AlBN₂ [R3m], (112̄0) face, film thickness 7.1 Å / HSE06 / computed min. direct gap: 3.559 eV